{"formula": "SrMnFeAs2", "sg": "No. 119", "xc": "r2SCAN", "magnitude of CQ(Mn) [MHz]": 27.7, "highest NQR transition frequency for Mn [MHz]": 8.30, "electric field gradient Vzz at Fe [×10²¹ V/m²]": 7.59, "Fe quadrupolar asymmetry parameter ηQ": 0.42, "electric field gradient Vzz at As [×10²¹ V/m²]": -5.14, "As quadrupolar asymmetry parameter ηQ": 0.83}
{"formula": "RbBaGaTe3", "sg": "No. 63", "xc": "r2SCAN+rVV10", "magnitude of CQ(Ba) [MHz]": 30.2, "highest NQR transition frequency for Ba [MHz]": 16.1, "electric field gradient Vzz at Ga [×10²¹ V/m²]": -8.32, "Ga quadrupolar asymmetry parameter ηQ": 0.39, "magnitude of CQ(Ga) [MHz]": 34.4, "highest NQR transition frequency for Ga [MHz]": 17.6}
{"formula": "La2ScSn2", "sg": "No. 127", "xc": "r2SCAN", "magnitude of CQ(Sc) [MHz]": 17.0, "highest NQR transition frequency for Sc [MHz]": 3.64, "electric field gradient Vzz at Sn [×10²¹ V/m²]": 15.4, "Sn quadrupolar asymmetry parameter ηQ": 0.28}
{"formula": "Mg3HfZr3", "sg": "No. 176", "xc": "r2SCAN", "magnitude of CQ(Hf) [MHz]": 533, "highest NQR transition frequency for Hf [MHz]": 114, "electric field gradient Vzz at Zr [×10²¹ V/m²]": -5.06, "Zr quadrupolar asymmetry parameter ηQ": 0.63, "magnitude of CQ(Zr) [MHz]": 21.5, "highest NQR transition frequency for Zr [MHz]": 6.06}
{"formula": "HfZr", "sg": "Pmma", "xc": "r2SCAN", "magnitude of CQ(Zr) [MHz]": 20.2, "highest NQR transition frequency for Zr [MHz]": 6.02}
{"formula": "Ca2NiPt4Ga3", "sg": "No. 115", "xc": "r2SCAN", "magnitude of CQ(Ni) [MHz]": 4.61, "highest NQR transition frequency for Ni [MHz]": 2.30}
{"formula": "Fe12Ge3As2", "sg": "No. 155", "xc": "r2SCAN", "magnitude of CQ(As) [MHz]": 23.1, "highest NQR transition frequency for As [MHz]": 11.5}
{"formula": "ScMgAl", "sg": "No. 194", "xc": "r2SCAN", "magnitude of CQ(Mg) [MHz]": 6.67, "highest NQR transition frequency for Mg [MHz]": 2.00, "electric field gradient Vzz at Al [×10²¹ V/m²]": 1.73, "Al quadrupolar asymmetry parameter ηQ": 0.00, "magnitude of CQ(Al) [MHz]": 6.13, "highest NQR transition frequency for Al [MHz]": 1.84}
{"formula": "MnTaO4", "sg": "C2/m", "xc": "r2SCAN+U", "magnitude of CQ(Ta) [MHz]": 1192, "highest NQR transition frequency for Ta [MHz]": 240}
{"formula": "Sr2Ag4InSn3", "sg": "P-4m2", "xc": "r2SCAN", "magnitude of CQ(In) [MHz]": 137, "highest NQR transition frequency for In [MHz]": 22.9}
{"formula": "MnH2C6O4S", "sg": "No. 15", "xc": "r2SCAN+rVV10", "magnitude of CQ(H) [MHz]": 0.205, "highest NQR transition frequency for H [MHz]": 0.157, "electric field gradient Vzz at S [×10²¹ V/m²]": 15.4, "S quadrupolar asymmetry parameter ηQ": 0.39, "magnitude of CQ(S) [MHz]": 25.8, "highest NQR transition frequency for S [MHz]": 13.2}
{"formula": "Co3Ge", "sg": "No. 194", "xc": "r2SCAN", "magnitude of CQ(Ge) [MHz]": 5.97, "highest NQR transition frequency for Ge [MHz]": 0.995}
{"formula": "In2CrWO8", "sg": "Cmmm", "xc": "r2SCAN+U", "magnitude of CQ(Cr) [MHz]": 38.6, "highest NQR transition frequency for Cr [MHz]": 19.7, "electric field gradient Vzz at W [×10²¹ V/m²]": 30.2, "W quadrupolar asymmetry parameter ηQ": 0.14}
{"formula": "Ba2Ca2Sb2O", "sg": "No. 139", "xc": "r2SCAN+rVV10", "magnitude of CQ(Ca) [MHz]": 3.44, "highest NQR transition frequency for Ca [MHz]": 0.737, "electric field gradient Vzz at Sb [×10²¹ V/m²]": 2.62, "Sb quadrupolar asymmetry parameter ηQ": 0.00, "magnitude of CQ(Sb) [MHz]": 34.4, "highest NQR transition frequency for Sb [MHz]": 10.3}
{"formula": "SrCaS2", "sg": "No. 194", "xc": "r2SCAN+rVV10", "magnitude of CQ(Ca) [MHz]": 0.237, "highest NQR transition frequency for Ca [MHz]": 0.051, "electric field gradient Vzz at S [×10²¹ V/m²]": -0.66, "S quadrupolar asymmetry parameter ηQ": 0.00, "magnitude of CQ(S) [MHz]": 1.11, "highest NQR transition frequency for S [MHz]": 0.556}
{"formula": "Mg2Au8Ge", "sg": "No. 71", "xc": "r2SCAN", "magnitude of CQ(Ge) [MHz]": 51.8, "highest NQR transition frequency for Ge [MHz]": 8.62}